HSE06 + SOC run on rhombohedral lithium orthotellurate (R-3), conduction electrons finished: highest power factor over relaxation time (300 K) = 3.1 ×10¹⁰ W/(m K² s), highest power factor over relaxation time (600 K) = 8.7 ×10¹⁰ W/(m K² s), highest power factor over relaxation time (900 K) = 15 ×10¹⁰ W/(m K² s)
r²SCAN + SOC run on orthorhombic Ca₅Te₄S (Immm), conduction electrons finished: highest power factor over relaxation time (300 K) = 9.2 ×10¹⁰ W/(m K² s), highest power factor over relaxation time (600 K) = 25 ×10¹⁰ W/(m K² s), highest power factor over relaxation time (900 K) = 46 ×10¹⁰ W/(m K² s)
HSE06 + SOC run on matlockite-type SrBrF (P4/nmm), electrons finished: highest power factor over relaxation time (300 K) = 5.4 ×10¹⁰ W/(m K² s), highest power factor over relaxation time (600 K) = 15 ×10¹⁰ W/(m K² s), highest power factor over relaxation time (900 K) = 27 ×10¹⁰ W/(m K² s)
r²SCAN + SOC run on AgNbS3 (Cmcm), holes (remark: The undoped crystal's own electrons and holes change the coefficient by 10 μV/K or more up to 10¹⁹ per cm³ at 300 K, up to 10²⁰ at 600 K and up to 10²⁰ at 900 K, and the second set's often at heavier doping and lower temperature too. Those values hang on the overlap, and on giving electrons and holes the same relaxation time. r2SCAN can close a real gap. HSE06 gives these bands a gap of 0.29 eV) finished: highest power factor over relaxation time (with a coefficient of at least 100 microvolt per K, 900 K) = 21 ×10¹⁰ W/(m K² s)
HSE06 + SOC run on triclinic Y₂GeO₄(CO₃) (P-1), hole-type charge carriers (remark: The holes are so heavy that they may hop rather than move in bands, which the calculation assumes) finished: highest power factor over relaxation time (300 K) = 7.9 ×10¹⁰ W/(m K² s), highest power factor over relaxation time (600 K) = 6.6 ×10¹⁰ W/(m K² s), highest power factor over relaxation time (900 K) = 5.6 ×10¹⁰ W/(m K² s)
HSE06 + SOC run on WO2F2 (Cmcm), holes finished: highest power factor over relaxation time (300 K) = 14 ×10¹⁰ W/(m K² s), highest power factor over relaxation time (600 K) = 28 ×10¹⁰ W/(m K² s), highest power factor over relaxation time (900 K) = 42 ×10¹⁰ W/(m K² s)
HSE06 + SOC run on ZnSe2O5 (Pbcn), holes finished: highest power factor over relaxation time (300 K) = 6.3 ×10¹⁰ W/(m K² s), highest power factor over relaxation time (600 K) = 16 ×10¹⁰ W/(m K² s), highest power factor over relaxation time (900 K) = 24 ×10¹⁰ W/(m K² s)
r²SCAN + SOC run on triclinic GaSe₂ (P1), conduction electrons (remark: The undoped crystal's own electrons and holes change the coefficient by 10 μV/K or more up to 10¹⁸ per cm³ at 900 K, and the second set's often at heavier doping and lower temperature too. Those values hang on the gap, and on giving electrons and holes the same relaxation time. r2SCAN usually makes a gap too narrow. HSE06 gives these bands a gap of 1.57 eV) finished: highest power factor over relaxation time (300 K) = 15 ×10¹⁰ W/(m K² s), highest power factor over relaxation time (600 K) = 48 ×10¹⁰ W/(m K² s), highest power factor over relaxation time (900 K) = 86 ×10¹⁰ W/(m K² s)
HSE06 + SOC run on rhombohedral CuGeAsS (R3m), hole-type charge carriers finished: highest power factor over relaxation time (300 K) = 8.1 ×10¹⁰ W/(m K² s), highest power factor over relaxation time (600 K) = 23 ×10¹⁰ W/(m K² s), highest power factor over relaxation time (900 K) = 39 ×10¹⁰ W/(m K² s)
HSE06 + SOC run on monoclinic As₂P (C2/m), conduction electrons finished: highest power factor over relaxation time (300 K) = 15 ×10¹⁰ W/(m K² s), highest power factor over relaxation time (600 K) = 43 ×10¹⁰ W/(m K² s), highest power factor over relaxation time (900 K) = 75 ×10¹⁰ W/(m K² s)
HSE06 + SOC run on cubic Li₆O(PO₄)Cl (F-43m), conduction electrons finished: highest power factor over relaxation time (300 K) = 3.1 ×10¹⁰ W/(m K² s), highest power factor over relaxation time (600 K) = 8.7 ×10¹⁰ W/(m K² s), highest power factor over relaxation time (900 K) = 16 ×10¹⁰ W/(m K² s)
HSE06 + SOC run on monoclinic bismuth selenide (P2₁/m), conduction electrons finished: highest power factor over relaxation time (300 K) = 7.3 ×10¹⁰ W/(m K² s), highest power factor over relaxation time (600 K) = 15 ×10¹⁰ W/(m K² s), highest power factor over relaxation time (900 K) = 21 ×10¹⁰ W/(m K² s)
r²SCAN + SOC run on triclinic C₁₂H₈O₁₄Sr₂ (P-1), conduction electrons (remark: The electrons are so heavy that they may hop rather than move in bands, which the calculation assumes) finished: highest power factor over relaxation time (300 K) = 5.6 ×10¹⁰ W/(m K² s), highest power factor over relaxation time (600 K) = 3.9 ×10¹⁰ W/(m K² s), highest power factor over relaxation time (900 K) = 2.8 ×10¹⁰ W/(m K² s)
HSE06 + SOC run on chalcopyrite CuBSe2 (I-42d), holes finished: highest power factor over relaxation time (with a coefficient of at least 100 microvolt per K, 300 K) = 4.4 ×10¹⁰ W/(m K² s)
HSE06 + SOC run on orthorhombic Sr₃GeO (Imma), hole-type charge carriers finished: highest power factor over relaxation time (300 K) = 5.2 ×10¹⁰ W/(m K² s), highest power factor over relaxation time (600 K) = 17 ×10¹⁰ W/(m K² s), highest power factor over relaxation time (900 K) = 31 ×10¹⁰ W/(m K² s)
r²SCAN + SOC run on tetragonal barium calcium tungstate (I4/m), conduction electrons finished: highest power factor over relaxation time (300 K) = 15 ×10¹⁰ W/(m K² s), highest power factor over relaxation time (600 K) = 40 ×10¹⁰ W/(m K² s), highest power factor over relaxation time (900 K) = 57 ×10¹⁰ W/(m K² s)